Formula & Space group & Case & Method & Remark & Surface energy [J/m2] & experiment \\
\hline
Mg$_2$PdAg (102) surface & P4/mmm & - & r2SCAN+rVV10 & - & 1.23 & - \\
PbHfO$_4$ (001) surface & P$\bar{4}$2$_1$m & - & r2SCAN+rVV10 & - & 1.46 & - \\
Sc$_3$AgO (111) surface & Pm$\bar{3}$m & - & DFT-r2SCAN & - & 1.56 & - \\
rock-salt TiC & Fm-3m & (100) surface & DFT-PBE & - & 1.63 & TiC (Fm-3m): mean surface energy 1.19 J/m² (polycrystal) \\
Pr$_2$FeCoSi$_6$ (100) surface & P4mm & spin-unpolarized & DFT-r2SCAN & - & 1.36 & - \\
Li$_2$SrO$_2$ (01$\bar{1}$3) surface & P$\bar{3}$m1 & - & DFT-r2SCAN & - & 0.49 & - \\
GaZrSe & I4/mmm & (001) surface & r2SCAN+rVV10 & - & 0.58 & - \\
LaAu & Cmcm & (111) surface & DFT-r2SCAN & - & 0.83 & - \\
YNi$_4$In (100) surface & F$\bar{4}$3m & different cut, spin-unpolarized & DFT-r2SCAN & - & 1.86 & - \\
SrAlSiH (11$\bar{2}$0) surface & P3m1 & - & r2SCAN+rVV10 & - & 1.13 & - \\
KCu$_4$Sb$_2$ (0001) surface & R$\bar{3}$m & - & DFT-r2SCAN & - & 0.41 & - \\
NaZr$_4$Se$_5$ (0001) surface & P6$_3$/mmc & - & DFT-r2SCAN & - & 0.85 & - \\
KLiPt$_3$Ga$_4$ (001) surface & P4/mmm & - & DFT-PBE & - & 0.45 & - \\
LiRh$_6$As$_4$ (20$\bar{2}$1) surface & P$\bar{6}$m2 & - & DFT-r2SCAN & - & 1.31 & - \\
CaAuSi (11$\bar{2}$2) surface & P$\bar{6}$m2 & - & DFT-r2SCAN & - & 0.87 & - \\
rock-salt HfN & Fm-3m & (100) surface & DFT-r2SCAN & - & 1.67 & - \\
Cs2CaI4 & I4/mmm & (100) surface & r2SCAN+rVV10 & - & 0.18 & - \\
CeSbH (10$\bar{1}$1) surface & P6$_3$/mmc & - & r2SCAN+rVV10 & may be polar & 1.10 & - \\
Ca$_3$AcCu$_3$Si$_3$ (100) surface & P2$_1$/m & - & DFT-r2SCAN & - & 0.49 & - \\
Au2ZrGa & Fm-3m & (111) surface, another cut & DFT-r2SCAN & - & 1.04 & - \\
fluorite-type PbO$_2$ (111) surface & - & - & DFT-PBE & - & 0.47 & - \\
half-Heusler LaPtBi (100) surface & - & terminated at a different atomic plane & DFT-PBE & - & 0.82 & - \\
LaB$_2$C$_2$ (111) surface & P4/mbm & - & r2SCAN+rVV10 & - & 1.83 & - \\
ScPd$_3$B (210) surface & Pm$\bar{3}$m & - & r2SCAN+rVV10 & perhaps lowered by a distortion & 1.56 & - \\
LiAuO2 & I4122 & (112) surface & r2SCAN+rVV10 & - & 1.48 & - \\
CsSrPd$_3$Sb$_3$ (001) surface & Pmmm & - & r2SCAN+rVV10 & - & 0.39 & - \\
TiAs$_2$ (110) surface & Pnnm & terminated at a different atomic plane & DFT-r2SCAN & - & 0.88 & - \\
YGeCl$_5$ (10$\bar{2}$) surface & P2$_1$/m & - & r2SCAN+D4 & - & 0.12 & - \\
KW$_2$P$_3$ (0001) surface & P6$_3$/mmc & - & DFT-PBE & - & 0.40 & - \\
PtBe$_5$ (111) surface & F$\bar{4}$3m & - & r2SCAN+rVV10 & may be polar & 2.47 & - \\
La$_3$Mg (100) surface & Pm$\bar{3}$m & - & DFT-PBE & - & 0.78 & - \\
PtIrCl$_8$ (001) surface & C222 & - & r2SCAN+rVV10 & - & 0.15 & - \\